DFT results

[M06-SX] La2Se2HF (#187), neutral vacancy on the lanthanum sublattice (V_La) (next to 3 F), periodic cell with 24 atoms (remark: doubtful): net spin moment of the cell = 3 μB, largest spin moment on one atom = 0.271 μB
[HSE06] Fr2TlRhF6(110) surface (#225), film thickness 13.1 Å: theoretical band gap = 3.80 eV
[HISS] TiTa2VSi8 (#5): density of states within about 0.4 eV of the Fermi level = 0.318 states/eV per atom
[r2SCAN] wurtzite AlAs (#186): hole mass (harmonic mean over directions) = 0.338 m_e, shear modulus (Hill average) = 43.74 GPa, Young's modulus (Hill average) = 110.1 GPa, elastic constant C11 = 140.2 GPa, elastic constant C12 = 50.97 GPa, elastic constant C13 = 34.84 GPa; vs measured: AlAs (F-43m): shear modulus = 42.4 GPa, Young's modulus = 116 GPa
[PET-OMAD-S (machine-learned potential)] MgSc2N(10-10) surface (#194), film thickness 11.1 Å: surface energy = 1.35 J/m²
[PBEsol] GeO2 (Pnma), Ga substituting for Ge, 1 in 8: net spin moment of the cell = 0.999 μB, largest spin moment on one atom = 0.177 μB
[r2SCAN] SrZn5 (P6/mmm), Ga substituting for Zn (6-fold site), 1 in 30: lattice constant a = 5.483 Å, lattice constant c = 4.207 Å, mean distance from the doped site to its 6 nearest neighbours = 2.649 Å, change in volume per atom = 0.301 %
[r2SCAN] Be2HgZnTe4(11-20) surface (#156), film thickness 6.3 Å: electron affinity = 3.64 eV
[PBEsol] MgZn2SSe2 (Imm2), As substituting for Se (next to 4 Zn), 1 in 10: substitution energy = 2.27 eV
[r²SCAN+rVV10] Sc6Al2O(111) surface (#225), film thickness 10.1 Å: surface energy = 1.56 J/m²
[r2SCAN] Pt5Al(100) surface (#12), film thickness 22.9 Å: surface energy = 1.71 J/m²
[LDA] SiC (#156), carbon-site boron (B_C) (site 5 of 5), 1/20 substitution (remark: doubtful: it includes the strain energy of another functional's geometry): substitution energy = 2.04 eV
[LDA] LiNb2O4 (#58), neutral vacancy on the niobium sublattice (V_Nb), periodic cell with 28 atoms: density of states within about 0.4 eV of the Fermi level = 0.340 states/eV per atom
[r²SCAN+rVV10] Sn2InSbTe5 (#4), sheet, 2 monolayers (remark: doubtful: differences from other cells or methods may come from unequal k-meshes, smearings or other settings): hole mass (harmonic mean over directions) = 0.246 m_e
[r2SCAN] Rh3Co7(110) surface (#38), film thickness 7.8 Å: work function = 4.51 eV
[r2SCAN] TaPt (#51), neutral platinum-on-tantalum antisite defect (Pt_Ta) (site 1 of 2), 24-atom supercell, Ta-rich conditions: formation energy = 1.88 eV
[r²SCAN+SOC] TaWGe2Si2 (#123), neutral vacancy on the germanium sublattice (V_Ge), periodic cell with 24 atoms: density of states within about 0.4 eV of the Fermi level = 0.366 states/eV per atom
[WC] Sc3Pd7(100) surface (#12), film thickness 21.1 Å: density of states within about 0.2 eV of the Fermi level = 0.355 states/eV per atom
[PBEsol] ordered WSe1.5Te0.5, selenium-site sulfur (S_Se) (site 1 of 3) in a sheet, dopant: S, 5.56%: density of states within about 0.4 eV of the Fermi level = 0.236 states/eV per atom
[PBEsol] Ti6ZnBi (#200), neutral zinc-on-bismuth antisite defect (Zn_Bi), relative to the pure elements, supercell of 32 atoms: formation energy = -0.06 eV
[HSE06+D3(BJ)] Y2CBr2 (#166), carbon-site silicon (Si_C), 1/7 substitution: theoretical widest gap near the Fermi level = 1.195 eV, theoretical gap between filled and empty levels = 1.195 eV
[PBEsol] ZrSc2Pt3Zn3 (Amm2): theoretical band gap = 0.00 eV
[HSE06] MoCoNi2Si5(100) surface (#44), film thickness 7.6 Å: density of states within about 0.2 eV of the Fermi level = 0.271 states/eV per atom
[PBEsol] A15 Nb3Sn (#223), niobium-site indium (In_Nb), 1/24 substitution: substitution energy = 0.38 eV